DFT results

With r²SCAN+rVV10, we obtain for the reaction Hf(NEtMe)4 → C12H31HfN4* + H* (by C-H scission; Hf(NEtMe)4 = tetrakis(ethylmethylamido)hafnium) at a full inhibitor layer of aniline (bound by aniline → C6H6N* + ½ H2; 2.0 per nm²) on clean W(110) (1.48 nm² cell) (remark: not checked against measurements) an energy of the adsorbed products relative to the separated reactants of -1.44 eV.